1. Gd3GaC (Pm-3m): DFT (r2SCAN) minimum optical phonon frequency ω_min at the Γ point (imaginary modes negative) 53.81 cm-1
2. beta-zirconium(IV) molybdate, -1% uniaxial deformation along [100]: HISS calculated bandgap 5.06 eV
3. Zr8Pt2AgAu (I4/mmm), -1.6% biaxial strain in the (100) plane: EAM (force field) minimum optical phonon frequency ω_min at the Γ point (imaginary modes negative) 47.09 cm-1
4. Sc2InAlN4 (P3m1), at 8 GPa: DFT (r2SCAN) volumetric change -9.257 %
5. InAl4P4As (R3m), uniaxial [1-100] strain of +2%, laterally clamped: hybrid DFT (HSE06) calculated bandgap 1.90 eV
6. Ga3AlBP5 (R3m), -2.25% uniaxial strain along [11-20], other dimensions held: hybrid DFT (HSE06) avg. NN distance rNN 2.224 Å, shortest Ga nearest-neighbour distance 2.299 Å, maximum first-shell Ga–neighbour separation r_max 2.349 Å
7. CsK2Co3Se6 (C2/m): DFT (LDA) heat of formation -0.58 eV per atom
8. Ag2CaPbBr6 (R3): LC-ωPBE+SOC volume 30.9 Å3/atom
9. ZnCd4SSe4 (Imm2): DFT (PBEsol) volume 26.2 Å3/atom
10. TaVS5 (P-1): PET-MAD-S 1.6 (machine-learned potential) Voigt–Reuss–Hill shear modulus 50.05 GPa, Young's modulus (Voigt–Reuss–Hill average) 117.6 GPa, Poisson's ratio νH in the Hill approximation 0.175, longitudinal wave velocity of the polycrystalline aggregate 5.100 km s⁻¹, transverse acoustic velocity vT in polycrystalline form 3.201 km s⁻¹, Debye temperature from elastic wave velocities 392.9 K
11. Ga2Al2P3Sb (Cmm2): DFT (PBEsol) longitudinal wave velocity of the polycrystalline aggregate 5.868 km s⁻¹, transverse acoustic velocity vT in polycrystalline form 3.334 km s⁻¹, Debye temperature from elastic wave velocities 392.5 K
12. Ru3HgSiGe (I4/mmm): DFT (r2SCAN) (remark: without LO-TO splitting) highest optical phonon frequency at Γ 332 cm-1
13. YAgSe2 (P3m1): DFT (PBEsol) volumetric mass density 5.834 g/cm3, avg. NN distance rNN 2.642 Å, unit-cell parameter a 4.168 Å, cell length c 6.710 Å, mean first-shell distance at the Se site 2.761 Å; vs measured: YAgSe2 (orthorhombic, AgErSe2 type, P212121): density = 5.79 g/cm³ (X-ray density)
14. MnAs2 (Pnnm): PBEsol+SOC magnetization M 0.33 Bohr magnetons per atom
15. Ca4GeS5 (I4): DFT (PBEsol) directional harmonic mean hole mass ⟨1/mh*⟩⁻¹ 0.610 m_e, Voigt–Reuss–Hill shear modulus 38.46 GPa, Young's modulus (Voigt–Reuss–Hill average) 94.78 GPa, C11 130.1 GPa, C12 31.19 GPa
16. Ga5Sb3Se3 (Pmm2): PET-MAD-S 1.6 (machine-learned potential) (remark: without LO-TO splitting) highest optical phonon frequency at Γ 274 cm-1